Calculated properties

the gas-phase reaction Rh(Me-amd)(C2H4)2 + H2 → RhH(C2H4)2 + HMe-amd, Me-amd: N,N'-dimethylacetamidinato
functional: transition-state theory on ωB97M-V//PBE0-D3(BJ)
remark: not checked against measurements; the saddle lies below the separated products; oxidative addition wasn't searched
common logarithm of the pseudo-unimolecular rate constant in s⁻¹ at 400 °C with the co-reactant at 100 Pa: -2.5

aqueous H2O2/HCl oxidation of the Si-H bond, with Si(SiH3)2F-H as a cluster model of silicon, 3 extra explicit H2O, preassociated etchant at 1 mol/L, multistep oxidation
functional: PBE0-D3(BJ)/SMD//B3LYP-D4
remark: this method missed its lab check; in ωB97M-V/SMD it lies below a neighboring minimum, so is no barrier from that side
G_rel of the Si–O bond-forming, H-transfer transition state TS1 (25 °C, zero at separated reactants): 59.5 kJ/mol

amorphous In-Ga-Zn oxide (In:Ga:Zn = 3:2:1), In atom (bonded to 5 O; 3.56 Å from the defect) at interstitial H (charge -1; as a hydroxyl; nearest metals Ga at 2.4 Å, In at 2.5 Å, In at 2.8 Å, In at 3.0 Å and In at 3.6 Å)
functional: DFT-r2SCAN
remark: not checked against measurements; a learned potential made the glass; it may ionize in a larger cell; metals trap two of the electrons, and in HSE06 such forms are almost never as stable as charge +1; without the cell's charged background, about 0.2 eV higher per unit of positive charge; with the core hole its sign may differ
In 1s binding energy shift in the initial-state approximation, relative to the In mean in the pristine film: -0.53 eV
change in the atom's initial-state In 1s binding energy on introducing the defect: -0.35 eV

CH2OH* on Al/Cu-terminated θ-CuAl2(101)
functional: RPBE//rev-vdW-DF2
remark: the same calculation in rev-vdW-DF2 missed its lab check
ΔEf (vs. CH4(g), H2O(g), H2(g)): 1.72 eV

2H-MoTe2 (space group P63/mmc), Mg on Mo's site
functional: r2SCAN+rVV10
remark: this charge state isn't settled
d_min(Mg–Te), q = 0: 2.78 angstrom
off-center displacement of Mg (charge state 0): 0.30 angstrom
d_min(Mg–Te), q = -1: 2.80 angstrom
off-center displacement of Mg (charge state -1): 0.16 angstrom

amorphous In-Ga mixed oxide with a molar In-to-Ga ratio of 1:1, O atom (bonded to 2 In and 2 Ga; to 1 In and 2 Ga without the defect; 2.81 Å from the defect) at an O vacancy (charge +2; the missing O was bonded to 1 In and 2 Ga; nearest metals Ga at 1.8 Å, Ga at 2.3 Å, In at 2.5 Å, In at 3.1 Å and In at 3.4 Å)
functional: LAK on r2SCAN geometries
remark: such values missed their lab check; a learned potential made the glass
C_Q (e²qQ/h) of ¹⁷O: -2.14 MHz

amorphous InGaZnO4 capped with amorphous SiO2 (model no. 2), Si atom (bonded to 3 O at 1.62 Å and 1 N at 1.67 Å; bonded to the added N; 3.2 Å into the amorphous SiO2 from the interface) at an O vacancy with added N (charge -1; 1.7 Å into the amorphous SiO2 from the interface) in a stack
functional: PBEsol ΔSCF on HSE06 geometries
remark: atoms' shifts narrowly missed their lab check; one small model of the interface; the frozen core made Si's shifts 12% too large in test molecules
Si 2p core-level shift relative to the same atom in the defect-free structure: -0.23 eV
Si 2p initial-state shift referenced to the same atom without the defect: -0.13 eV
final-state term of ΔEB(Si 2p) relative to the same atom in the defect-free model: -0.10 eV

gaseous Pb(OH), name: hydroxolead
functional: binary-encounter-Bethe (BEB) theory on Hartree-Fock orbitals with an ωB97M-V threshold
remark: this method missed its lab check; too low, as an outer core shell is left out
maximum total electron-impact ionization cross section: 6.13 Å²

Ru(10-10) whose terrace holds 1.1 F atoms per nm², etch step *RuO3 + *F → RuO3F(g) (the Ru is an adatom, and takes F from the terrace), 0.92 nm² supercell
functional: RPBE//r2SCAN+rVV10
remark: not checked against measurements; its electronic state is in doubt; r2SCAN+rVV10's magnetism here may be an artefact; the open-shell product is less sure
max_(i<j) (Ej − Ei) along the reaction path, including desorption: 5.42 eV

the intermediate in the aqueous cleavage of the Si-As bond of SiH2(OH)-AsH2 (a cluster model of arsenic-doped silicon) by HF2⁻ with NH4⁺, 3 further explicit waters, etchant at 1 mol/L, its parts already together, associative path; at this point: adduct
functional: ωB97M-V/SMD//B3LYP-D4
Wiberg bond index of the Si–As bond to the leaving group: 0.72
IAO charge on the central Si atom: 1.12 e
intrinsic atomic orbital (IAO) charge of the departing arsenic: -0.32 e
Si-F WBO (newly formed bond): 0.38

gaseous GeH2(vinyl), name: dihydrido(vinyl)germanium
functional: binary-encounter-Bethe (BEB) theory on Hartree-Fock orbitals with an ωB97M-V threshold
remark: this method missed its lab check
maximum total electron-impact ionization cross section: 9.23 Å²

interstitial Ni atom in a-SiOₓ (x = 1.75), defect charge +3, EF at mid-gap, mean over cells (lowest-energy site in each)
functional: HSE06 on r2SCAN geometries
remark: not checked against measurements; the glass is a bond-switching model; charge or spin leaves the guest in some cells; an electronic state is unsure
solution energy referenced to the isolated Ni atom: 4.25 eV

cubic yttrium(III) oxide (space group Ia-3), complex formed by an Al-on-Y substitution and a Hf-on-Y substitution, charge 0, spin 1/2, on the Y site with 6 O at a mean 2.28 Å and the Y site with 6 O at a mean 2.28 Å, about C1 symmetry, nucleus: O with 4 Y at 2.23 to 2.31 Å, 4.09 Å from the atom with the most spin
functional: PBEsol on HSE06 geometries
remark: the sign means little, as η is near 1
¹⁷O CQ: -0.86 MHz

supported Ti_4 cluster on NH2- and NH-covered β-Si3N4(10-10) (4.5 and 4.5 per nm², respectively), most stable isomer not lying flat on the surface
functional: r2SCAN+rVV10
r_min(Ti-Ti) within the cluster: 2.49 angstrom
min. distance to a surface nitrogen atom: 2.09 angstrom
Bader net charge on the supported cluster (positive = electron-deficient): 1.43 e
ms of the cluster (Hirshfeld, net): 3.9 μ_B
binding energy of the cluster to the surface, relative to the free cluster in the same frozen geometry (positive if bound): 4.43 eV

amorphous SiO2 surface carrying 4.1 × 10¹⁴ OH/cm², band of the Hf-O stretch of OH bonded to Hf (mixed with the motion of the slab's own bonds; the lower in wavenumber of 2 such; one mode per cell) at the reacting site after the step O-H* + O-Hf(OH)3* → (O)2Hf(OH)2* + H2O (earlier: HfCl4 binds at O-H and loses Cl as HCl, then H2O replaces the grafted group's Cl with OH, releasing HCl (three times)), 1.5 nm² surface cell
functional: r2SCAN+rVV10
remark: such values missed their lab check in r2SCAN+rVV10; one small patch, and a learned potential made the glass; the product may have lower forms; less sure, as it couples to atoms that were held
harmonic wavenumber: 612 cm⁻¹

tetragonal TaTiN2 (space group I41/amd), fluorine trapped by the nitrogen vacancy, F next to 3 Ta, 3 Ti and 12 N, vacancy formation included, F from HF releasing H2, removed N referenced to the pure element
functional: r2SCAN+rVV10 on rescaled r2SCAN geometries
remark: not checked against measurements; the real crystal is probably full of vacancies, unlike this ideal one
E_sol (no ZPE): 2.58 eV
heat of solution with the ZPE correction calculated in r2SCAN: 2.50 eV

sinoite (disilicon dinitride oxide), complex formed by a P-on-Si substitution and a P-on-Si substitution, charge +1, spin 1/2, about C1 symmetry, nucleus: N with 1 P at 1.67 Å and 2 Si at 1.75 to 1.76 Å, 1.67 Å from the atom with the most spin
functional: r2SCAN on HSE06 geometries
remark: this charge is never the stable one; in a test radical the isotropic part was over 25% off the all-electron value
¹⁴N Fermi contact hyperfine constant: 29.0 MHz
¹⁴N dipolar HFCC A_dip (A∥ = A_iso + 2A_dip): 4.38 MHz

interstitial-type O defect near the boundary of non-crystalline Al2O3 on non-crystalline In3GaZn2O8, 2.2 Å into the amorphous Al2O3 from interface 1, bonded to 1 Al + 1 In + 1 O at charge +2, bonded to 2 Al + 1 In at charge -2, Fermi level at the VBM of amorphous In3GaZn2O8, against O2 molecules
functional: DFT-HSE06
remark: one site in one model; not converged with the cell's size; not checked against measurements
ΔHf (q = -1): 3.25 eV

GaP (space group F-43m), C on P's site at the Ga core of the 30° Shockley partial, Burgers vector 1/6⟨112⟩, line along ⟨110⟩, glide plane (111), core structure: glide set, with its core atoms paired along the line, one defect per 15.4 Å of line
functional: HSE06 on r2SCAN geometries
remark: not checked against measurements
stable q (core site, EF − EV = Eg/2): 1 e
thermodynamically stable defect charge state in bulk, midgap Fermi level: -1 e

amorphous In-Ga-Zn oxide (In:Ga:Zn = 5:1:6), O atom (bonded to 2 In and 2 Zn; 3.37 Å from the defect) at an O vacancy (charge +2; the missing O was bonded to 1 In and 2 Zn; nearest metals In at 2.2 Å, Zn at 2.7 Å, Zn at 2.8 Å, Zn at 2.8 Å and Zn at 3.0 Å)
functional: DFT-r2SCAN
remark: not checked against measurements; a learned potential made the glass; includes a lasting rearrangement of the glass; without the cell's charged background, about 0.2 eV higher per unit of positive charge; with the core hole its sign may differ
O 1s binding energy shift in the initial-state approximation, relative to the O mean in the pristine film: 0.23 eV
change in the atom's initial-state O 1s binding energy on introducing the defect: -0.11 eV

amorphous phase of In-Ga-Zn-O with 2:1:2 cation stoichiometry, O atom (bonded to 3 In and 1 Ga; 3.11 Å from the defect) at an O vacancy (charge +2; the missing O was bonded to 2 In and 1 Ga; nearest metals Ga at 2.0 Å, In at 2.2 Å, In at 2.5 Å, Ga at 3.3 Å and Zn at 3.6 Å)
functional: HSE06 on r2SCAN geometries
remark: such values missed their lab check; a learned potential made the glass; includes a lasting rearrangement of the glass
C_Q (e²qQ/h) of ¹⁷O: 2.27 MHz

Mo(110)-(2×1) with 0.5 ML of O in threefold hollow sites, C atom (bonded to 2 H, O and C; C-O 1.47 Å, C-C 1.51 Å; one of 2 alike) of intact adsorbed Si(OEt)4, adsorbed at a surface density of 0.89 × 10¹⁴ per cm²
functional: RPBE ΔSCF on r2SCAN+rVV10 geometries
remark: its lab check passed, but had no case like this; at best metastable, as a reacted form is lower
C 1s core-level binding energy relative to EF (calibrated against one experimental peak): 286.37 eV

hydroxylated α-Al2O3(0001) surface with 15.3 nm⁻² of bridging OH, reaction O-H* + (O)2Zr(C5H5)(NMe2)* → (O)3Zr(C5H5)* + HNMe2 (later ligand exchange; following O-H* + ZrCp(NMe2)3 → O-Zr(C5H5)(NMe2)2* + HNMe2 and then O-H* + O-Zr(C5H5)(NMe2)2* → (O)2Zr(C5H5)(NMe2)* + HNMe2; the grafted Zr is bonded to three O of the surface), cell area 1.37 nm²
functional: transition-state theory on HSE06-D3(BJ)//r2SCAN+rVV10
remark: r2SCAN+rVV10 missed its lab check on barriers; a higher saddle may lie on the way; the products lie above the transition state; the proton has already passed before the step; the saddle may be that of another motion; the starting fragment isn't quite the equation's
log10 of the barrier-crossing rate constant (k in s⁻¹) at 100 °C: 4.6
log10 of the barrier-crossing rate constant (k in s⁻¹) at 200 °C: 6.6
log10 of the barrier-crossing rate constant (k in s⁻¹) at 300 °C: 7.9
log10 of the barrier-crossing rate constant (k in s⁻¹) at 400 °C: 8.8

the reaction MoI4* → MoI3* + I* on Si-terminated Mo3Si(110) precovered with 7.4 Cl per nm², 1.35 nm² cell
functional: optB88-vdW//rev-vdW-DF2
remark: the same calculation in rev-vdW-DF2 missed its lab check on clean surfaces' barriers; the layer rearranges into a higher form than its reference, and a lower one may exist
activation energy from the adsorbed reactant: 0.30 eV